{"compound": "OH-terminated α-cristobalite SiO2(101), 4.9 single SiOH/nm²", "system": "reaction O-GaEt2* + O3 → O-GaEt(OOOEt)* (oxidant's insertion; following O-H* + GaEt3 → O-GaEt2* + C2H6; the grafted Ga is bonded to one O and one OH of the surface), 1.63 nm² slab cell", "method": "RPBE//r2SCAN+rVV10", "remark": "not checked against measurements; a barrierless path may exist; a higher saddle may lie on the way; one determinant describes ozone poorly; the saddle covers only a later part of the step; the saddle covers only part of the step", "reverse barrier [eV]": 2.29}
{"compound": "NH2- and NH-terminated a-Si3N4 (rearranged structure)", "system": "one impact of a neutral 25 eV Ne atom, normal incidence, aimed 0.1 Å from the highest Si atom, on a line passing 0.60 Å from H 0.7 Å above the top and 0.66 Å from N at the top, slab at 0 K, depth measured below the host's highest atom, negative above it", "method": "r2SCAN molecular dynamics", "remark": "one trajectory, not a mean; a learned potential made the glass", "kinetic energy (KE) of the substrate atoms at a simulation time of 0.8 fs [eV]": 0.00, "kinetic energy (KE) of the substrate atoms at a simulation time of 5 fs [eV]": 0.00, "kinetic energy (KE) of the substrate atoms at a simulation time of 9.3 fs [eV]": 0.02, "kinetic energy (KE) of the substrate atoms at a simulation time of 13.6 fs [eV]": 1.05, "kinetic energy (KE) of the substrate atoms at a simulation time of 17.8 fs [eV]": 5.64, "kinetic energy (KE) of the substrate atoms at a simulation time of 19.7 fs [eV]": 7.94}
{"compound": "zinc-blende GaP", "space_group": "F-43m", "system": "N on P's site next to Te on P's site, charge +1, Cs symmetry, local vibrational mode: the 2nd highest of 3", "method": "r²SCAN", "fraction of the mode's kinetic energy localized on the defect's N atom": 0.90, "angle between ⟨110⟩ and the displacement of the defect N atom [degrees]": 1}
{"compound": "Si30B8O72 glass (a borosilicate with cation ratio B:Si = 4:15)", "system": "reaction Si-O + NH3 → Si-NH2 + H-O of one molecule with one Si-O bond, at a typical Si–O–Si linkage of 153°, breaking bond 1.61 Å, target Si bonded to 4 O, leaving O to 2 Si", "method": "PBE0-D3(BJ) on r2SCAN+rVV10 geometries", "remark": "the glass is a bond-switching model", "calculated band gap at Γ of the host cell before the molecule is added [eV]": 8.25, "calculated reactant-state energy gap of the cell at the Gamma point (molecule alongside) [eV]": 7.92, "calculated supercell bandgap at the Γ point in the transition state [eV]": 7.51, "calculated supercell band gap at Γ in the product state [eV]": 7.52}